DFT results

electron-impact ion-pair formation from gas-phase Mo(CO)6 producing Mo(CO)5⁻ and CO⁺
functional: PBE0-D3(BJ)//ωB97X-D3(BJ)
remark: not checked against measurements
thermochemical threshold energy at 0 K: 13.71 eV

(101)-oriented anatase-phase TiO2 with HCl adsorbed on its previously bare surface at an areal density of 5.2 nm⁻², surface unit cell of 1.16 nm²
functional: r2SCAN+rVV10
remark: from a provisional projection
mean ICOHP of the intact back bonds to O before the modification (surface Ti bonded to 1 Cl of the added atoms): -4.78 eV
mean ICOHP of the intact back bonds to O after the modification (surface Ti bonded to 1 Cl of the added atoms): -4.01 eV

[Ta(C5HF6O2)(OH)4] dissolved in water, distorted octahedral, singlet, ligand bound by 2 carbonyl O; ligand, in any protonation state: hexafluoroacetylacetonate
functional: B3LYP-D4/C-PCM with no outer waters
O-H bond length of the most positive H: 0.970 Å
zero-point energy: 305.3 kJ/mol
coordination number of Ta: 6

Al (Fm-3m), free-standing 0.23 nm thick (111) film, 1 atomic layer, 300 K, current along [10-1]
functional: PBEsol on rescaled r2SCAN geometries
remark: not checked against measurements
ballistic conductance per width (Fermi level shifted by -0.2 eV): 6.12 G₀/nm
ballistic conductance per width (Fermi level shifted by -0.1 eV): 6.38 G₀/nm
ballistic conductance per width (Fermi level shifted by +0.1 eV): 6.42 G₀/nm
ballistic conductance per width (Fermi level shifted by +0.2 eV): 6.35 G₀/nm

gas-phase reaction Si(NHtBu)(OMe)3 → Si(OMe)3 + NHtBu
functional: PBE0-D3(BJ)
Si-N distance to the leaving ligand in the reactant: 1.695 Å
total Wiberg-Mayer bond order to the leaving ligand: 0.87
relaxed force constant of the bond that breaks: 455 N/m
Bader charge on the leaving ligand in the reactant: -0.76 e
electronic dissociation energy to unrelaxed fragments: 464 kJ/mol

bixbyite In2O3 (Ia-3), B on In's site, on the 24d site with 6 O neighbours at a mean 2.19 Å, in the growth that favours it most, with chemical potentials relative to the elements of -2.19 eV for B and -0.02 eV for In
functional: r2SCAN with HSE06 band edges + a polaron self-interaction correction
remark: not checked against measurements
formation energy with Fermi level at valence band top (charge +1): 1.64 eV

beta-Ga2O3 (C2/m), Si on Ga's site next to a vacancy of Ga, charge -1, spin 1/2, on the Ga site with 4 O at a mean 1.84 Å and the Ga site with 4 O at a mean 1.84 Å, about Cs symmetry, nucleus: Ga with 6 O at 1.91 to 2.05 Å, 2.05 Å from the atom with the most spin, mean of 2 alike
functional: PBEsol on HSE06 geometries
remark: this charge is never the stable one; the isotropic part lacks core polarization
isotropic ⁶⁹Ga hyperfine coupling a: -70.8 MHz
axial ⁶⁹Ga hyperfine coupling b (A∥ = a + 2b): 0.79 MHz

gaseous SiCl2(NMe2), name: dichloro(dimethylamido)silicon
functional: ωB97M-V without VV10//ωB97X-D3(BJ)
dipole moment: 2.92 D

W/Rh(111) (single adatom, B step, triangular microfacet)
functional: transition-state theory on r2SCAN+rVV10 with PBEsol's prefactor
remark: this method missed its lab check on barriers; the adatom is metastable, as it's lower once it enters or rearranges the surface; the slab's magnetism may be an artefact
rate per path of hopping on the terrace (25 °C): 59000 s⁻¹
rate per path of hopping on the terrace (100 °C): 2e+06 s⁻¹
rate per path of hopping on the terrace (250 °C): 1.2e+08 s⁻¹
rate per path of hopping on the terrace (400 °C): 1.1e+09 s⁻¹

Al_5 on Ru(0001)-(2×2)-O (0.25 ML, hcp sites), most favorable adsorption geometry found, cluster unreacted with the surface
functional: PBEsol
remark: the same calculation in r2SCAN+rVV10 missed its lab check; a larger cell may hold a lower, longer shape; rests on an intact structure that is metastable against reacting with the surface
binding energy per atom against isolated adatoms (positive if bound): 0.18 eV
energy to detach one atom as an isolated adatom: 0.25 eV
energy per atom relative to the bulk metal: -0.47 eV
binding energy per atom against free atoms (positive if bound): 4.28 eV
energy to split into adsorbed clusters of 3 and 2 atoms: 0.45 eV

reaction Ti(N(CH3)2)2* → Ti(N(CH3)2)* + N(CH3)2* on Si/Ti-terminated Ti5Si3(0001)
functional: RPBE//rev-vdW-DF2
remark: its magnetic state may differ from rev-vdW-DF2's; the program warned about an electronic state
activation barrier from the adsorbed reactant: 0.52 eV

TiN (Fm-3m), A step (close-packed, with a square microfacet) on the N-ended (111) surface, unreconstructed, one layer high, from the vicinal (335) surface with terraces 9.5 Å wide, lowest-energy edge termination in PBEsol at midway chemical potentials, whose least coordinated atom is N with 3 neighbours, with 0.33 fewer N atoms per period than the crystal and its terraces would have
functional: r2SCAN+rVV10 on rescaled PBEsol geometries
remark: this method missed its lab check; the unreconstructed terrace may be unstable against steps
step formation energy per period (chemical potentials midway between the pure elements' limits): -664 meV
step formation energy per length (chemical potentials midway between the pure elements' limits): -221.6 meV/Å
step formation energy per period (Ti-rich, at pure Ti's chemical potential): -1345 meV
step formation energy per period (N-rich, at pure N's chemical potential): 18 meV

interstitial Ti in amorphous Ti35Al15N50, largest-void insertion with ionic relaxation, mean of the per-site values
functional: RPBE on r2SCAN geometries
remark: not checked against measurements; a learned potential made the glass; the glass settled further at some sites
solution energy (against bulk Ti): -0.90 eV

polar orthorhombic (Pca21) Hf0.5Zr0.5O2 with Ce on 6.25% of the cation sites, (001) film at +3% biaxial strain, one quasi-random Hf15Zr15Ce2O64 cell, single domain, axis 1 the long one and 3 along the polarization as counted from fluorite
functional: r2SCAN
remark: not checked against measurements
piezoelectric constant d33,f of a clamped film (along its normal): -9.48 pm/V

(101) surface of α-cristobalite SiO2 with a single-silanol density of 4.9 nm⁻², N atom (in C9H23HfN2O; bonded to 2 C and Hf; one of 2 alike) of the adsorbed product of the step O-Hf(NEtMe)3* + iPrOH → O-Hf(NEtMe)2(OiPr)* + HNEtMe (earlier: Hf(NEtMe)4 binds at O-H and loses NEtMe as HNEtMe), areal coverage of 0.61 per square nanometer
functional: r2SCAN+rVV10
remark: the product may have lower forms
shortest bond length N-C: 1.45 Å
longest bond length N-C: 1.46 Å
bond length N-Hf: 2.02 Å
height above the adsorbate-free surface's top heavy atom: 2.7 Å

Al3 Ti1 (I4/mmm), off-stoichiometric, +0.2 at.% Al, Strukturbericht D0_22
functional: r2SCAN + dilute-defect thermodynamics
remark: this method missed its lab check on diffusion in compounds; uses lower magnetic states in which it wasn't relaxed
effective activation energy at 300 °C of diffusion by the Ti antisite-vacancy pair, formation plus migration (in the basal plane): 6.54 eV

the aqueous oxidation of the Si-H bond of Si(OSiH3)3-H (a cluster model of silicon's native oxide) by H2O2 with HF, 3 further explicit waters, etchant at 1 mol/L, its parts already together, multistep oxidation
functional: ωB97M-V/SMD//B3LYP-D4
remark: this method missed its lab check; the change with temperature is unreliable
Gibbs energy barrier at 80 °C (largest rise from the reactants or any minimum reached first): 141.3 kJ/mol
log10 of the Eyring rate per bond in s⁻¹ (80 °C, 1 mol/L of preassociated etchant): -8.0

amorphous Si3N4, surface groups: 4.3 NH2/nm² + 4.3 NH/nm², MoO2Cl2 adsorbed on a full inhibitor layer of phenol (bound by phenol → C6H5O* + H*; 1.7 per nm²), less one molecule per cell,, 1.16 nm² surface unit cell
functional: transition-state theory on r2SCAN+rVV10
remark: not checked against measurements; one patch of a glass that a learned potential made; the slab has a lower form; with estimated vibrations
Arrhenius activation energy of molecular desorption (400 °C): 1.39 eV
log10 of the prefactor of molecular desorption in s⁻¹ (400 °C): 18.6
log10 of the rate constant of molecular desorption in s⁻¹ (250 °C): 5.2
log10 of the rate constant of molecular desorption in s⁻¹ (400 °C): 8.2
log10 of the rate constant of molecular desorption in s⁻¹ (550 °C): 10.1

CH3C(CH2)C(CH3)CH3/RuAl(100) (Al-terminated)
functional: rev-vdW-DF2
shortest bond from adsorbate C to surface Al: 2.17 Å
longest C-C bond length within the adsorbate: 1.52 Å

gas-phase reaction BMe(NMe2)2 → BMe(NMe2) + NMe2
functional: a collision-limit estimate on r2SCAN-D4//PBE0-D3(BJ)
remark: not checked against measurements
log10 of an upper bound on the high-pressure rate constant in s⁻¹ (200 °C): -25.5
log10 of an upper bound on the high-pressure rate constant in s⁻¹ (300 °C): -17.6
log10 of an upper bound on the high-pressure rate constant in s⁻¹ (400 °C): -12.0

low-density a-InGaZnO4 (ρ = 5.53 g/cm³), Ga atom (bonded to 4 O at 1.77 to 1.89 Å), quenched sample no. 3, free of defects
functional: HSE06 on r2SCAN geometries
remark: such values missed their lab check; a learned potential made the glass
quadrupole coupling C_Q of ⁷¹Ga: -23.5 MHz

second transition state in the aqueous cleavage of the Si-N bond of SiF3-N(SiH3)2 (a cluster model of silicon nitride) by HF2⁻ with NH4⁺, 3 further explicit waters, etchant at 1 mol/L, its parts already together, associative path; at this point: Si-F forms and H transfer
functional: B3LYP-D4/C-PCM
Si-N distance (bond to the leaving group): 1.756 Å
magnitude of the imaginary frequency: 88 cm-1
Si-F distance (forming bond): 2.402 Å
angle between the forming bond and the bond to the leaving group: 179 degrees

surface step Ta(CH3)3Cl2* + AlI2* → Ta(CH3)3Cl* + AlClI2* on the aluminum-terminated (110) face of Al3Ta
functional: r2SCAN+rVV10//rev-vdW-DF2
remark: this method puts whole depositions too far uphill; an adsorbed state has a lower form, perhaps behind a barrier
reaction energy (each species adsorbed separately): -2.30 eV

aqueous half-reaction [Co(NH3)(H2O)5]³⁺ + e⁻ ⇌ [Co(NH3)(H2O)5]²⁺
functional: ωB97M-V/SMD//B3LYP-D4 with no outer waters and a literature proton hydration energy
remark: this method missed its lab check; the method's mean absolute error on like measurements is 0.49 V
standard reduction potential vs SHE: 2.48 V